DFT results

At the r²SCAN+rVV10 shifted to the HSE06 gap level, AcI$_{4}$Tl (C2/m) shows an energy at which direct absorption first reaches 1 per micrometre of 4.05 eV, a calculated absorption threshold measured from the band-gap energy of 0.98 eV, an energy at which direct absorption first reaches 10 per micrometre of 4.35 eV, an absorption coefficient at 589 nm from direct transitions of 0.00 per μm and an ideal solar cell efficiency η (thickness L = 0.5 μm, direct absorption) of 1.0 %.
According to r²SCAN shifted to the HSE06 gap, O$_{6}$P$_{2}$Pt (Pmna) has an energy at which direct absorption first reaches 1 per micrometre of 4.75 eV, a calculated absorption threshold measured from the band-gap energy of 0.36 eV, an energy at which direct absorption first reaches 10 per micrometre of 7.10 eV, an absorption coefficient at 589 nm from direct transitions of 0.00 per μm and an ideal solar cell efficiency η (thickness L = 0.5 μm, direct absorption) of 0.0 %.
According to r²SCAN+rVV10 shifted to the HSE06 gap, SmErS2Br2 (Pmm2) (remark: 4f levels left out) has an energy at which direct absorption first reaches 1 per micrometre of 4.13 eV, a calculated absorption threshold measured from the band-gap energy of 0.45 eV, an energy at which direct absorption first reaches 10 per micrometre of 4.30 eV, an absorption coefficient at 589 nm from direct transitions of 0.00 per μm and an ideal solar cell efficiency η (thickness L = 0.5 μm, direct absorption) of 0.0 %.
At the r²SCAN shifted to the HSE06 gap level, Ac3PaP2N8 (P-3m1) shows an energy at which direct absorption first reaches 1 per micrometre of 3.29 eV, a calculated absorption threshold measured from the band-gap energy of 0.26 eV, an energy at which direct absorption first reaches 10 per micrometre of 3.72 eV, an absorption coefficient at 589 nm from direct transitions of 0.00 per μm and an ideal solar cell efficiency η (thickness L = 0.5 μm, direct absorption) of 1.9 %.
According to r²SCAN+rVV10 shifted to the HSE06 gap, Ag$_{3}$Br$_{4}$Li (I-42m) has an energy at which direct absorption first reaches 1 per micrometre of 3.09 eV, a calculated absorption threshold measured from the band-gap energy of 0.02 eV, an energy at which direct absorption first reaches 10 per micrometre of 4.78 eV, an absorption coefficient at 589 nm from direct transitions of 0.00 per μm and an ideal solar cell efficiency η (thickness L = 0.5 μm, direct absorption) of 3.5 %.
At the r²SCAN+rVV10 shifted to the HSE06 gap level, Rb$_{3}$Se$_{6}$TmY$_{2}$ (C2/m) (remark: 4f levels left out) shows an energy at which direct absorption first reaches 1 per micrometre of 3.60 eV, a calculated absorption threshold measured from the band-gap energy of 0.83 eV, an energy at which direct absorption first reaches 10 per micrometre of 3.66 eV, an absorption coefficient at 589 nm from direct transitions of 0.00 per μm and an ideal solar cell efficiency η (thickness L = 0.5 μm, direct absorption) of 0.7 %.
According to r²SCAN+rVV10 shifted to the HSE06 gap, AuC$_{3}$NH$_{5}$Cl (P2$_{1}$/m) has an energy at which direct absorption first reaches 1 per micrometre of 4.57 eV, a calculated absorption threshold measured from the band-gap energy of 0.20 eV, an energy at which direct absorption first reaches 10 per micrometre of 4.57 eV, an absorption coefficient at 589 nm from direct transitions of 0.00 per μm and an ideal solar cell efficiency η (thickness L = 0.5 μm, direct absorption) of 0.0 %.
According to r²SCAN+rVV10 shifted to the HSE06 gap, C$_{14}$H$_{10}$ClN$_{3}$O$_{3}$S (P-1) has an energy at which direct absorption first reaches 1 per micrometre of 2.94 eV, a calculated absorption threshold measured from the band-gap energy of 0.01 eV, an energy at which direct absorption first reaches 10 per micrometre of 3.39 eV, an absorption coefficient at 589 nm from direct transitions of 0.00 per μm and an ideal solar cell efficiency η (thickness L = 0.5 μm, direct absorption) of 5.0 %.
At the r²SCAN shifted to the HSE06 gap level, Al$_{4}$La$_{4}$O$_{15}$SrTi (Pmma) shows an energy at which direct absorption first reaches 1 per micrometre of 4.21 eV, a calculated absorption threshold measured from the band-gap energy of 0.47 eV, an energy at which direct absorption first reaches 10 per micrometre of 5.21 eV, an absorption coefficient at 589 nm from direct transitions of 0.00 per μm and an ideal solar cell efficiency η (thickness L = 0.5 μm, direct absorption) of 0.0 %.
At the r²SCAN shifted to the HSE06 gap level, BiLa$_{2}$NaO$_{6}$ (P2$_{1}$/c) shows an energy at which direct absorption first reaches 1 per micrometre of 4.12 eV, a calculated absorption threshold measured from the band-gap energy of 0.17 eV, an energy at which direct absorption first reaches 10 per micrometre of 4.26 eV, an absorption coefficient at 589 nm from direct transitions of 0.00 per μm and an ideal solar cell efficiency η (thickness L = 0.5 μm, direct absorption) of 0.0 %.
At the r²SCAN shifted to the HSE06 gap level, Na2AsS3 (C2/m) shows an energy at which direct absorption first reaches 1 per micrometre of 3.43 eV, a calculated absorption threshold measured from the band-gap energy of 0.37 eV, an energy at which direct absorption first reaches 10 per micrometre of 3.51 eV, an absorption coefficient at 589 nm from direct transitions of 0.00 per μm and an ideal solar cell efficiency η (thickness L = 0.5 μm, direct absorption) of 1.5 %.
According to r²SCAN+U shifted to the HSE06 gap, H$_{2}$NiO$_{2}$ (Cm) has an energy at which direct absorption first reaches 1 per micrometre of 5.31 eV, a calculated absorption threshold measured from the band-gap energy of 0.36 eV, an energy at which direct absorption first reaches 10 per micrometre of 5.52 eV, an absorption coefficient at 589 nm from direct transitions of 0.00 per μm and an ideal solar cell efficiency η (thickness L = 0.5 μm, direct absorption) of 0.0 %.
At the r²SCAN shifted to the HSE06 gap level, CaH$_{3}$K (Pnma) shows an energy at which direct absorption first reaches 1 per micrometre of 4.59 eV, a calculated absorption threshold measured from the band-gap energy of 0.07 eV, an energy at which direct absorption first reaches 10 per micrometre of 4.71 eV, an absorption coefficient at 589 nm from direct transitions of 0.00 per μm and an ideal solar cell efficiency η (thickness L = 0.5 μm, direct absorption) of 0.0 %.
At the r²SCAN shifted to the HSE06 gap level, Li4SrCaSi2O8 (Pbcm) shows an energy at which direct absorption first reaches 1 per micrometre of 7.31 eV, a calculated absorption threshold measured from the band-gap energy of 0.58 eV, an energy at which direct absorption first reaches 10 per micrometre of 7.98 eV, an absorption coefficient at 589 nm from direct transitions of 0.00 per μm and an ideal solar cell efficiency η (thickness L = 0.5 μm, direct absorption) of 0.0 %.
At the r²SCAN+U shifted to the HSE06 gap level, F$_{6}$Mn$_{2}$Ra (P-31m) shows an energy at which direct absorption first reaches 1 per micrometre of 5.93 eV, a calculated absorption threshold measured from the band-gap energy of 1.60 eV, an energy at which direct absorption first reaches 10 per micrometre of 8.68 eV, an absorption coefficient at 589 nm from direct transitions of 0.00 per μm and an ideal solar cell efficiency η (thickness L = 0.5 μm, direct absorption) of 0.0 %.
According to r²SCAN+rVV10 shifted to the HSE06 gap, KTbGeS$_{4}$ (P2$_{1}$, No. 4) (remark: 4f levels left out) has an energy at which direct absorption first reaches 1 per micrometre of 3.67 eV, a calculated absorption threshold measured from the band-gap energy of 0.25 eV, an energy at which direct absorption first reaches 10 per micrometre of 4.23 eV, an absorption coefficient at 589 nm from direct transitions of 0.00 per μm and an ideal solar cell efficiency η (thickness L = 0.5 μm, direct absorption) of 0.7 %.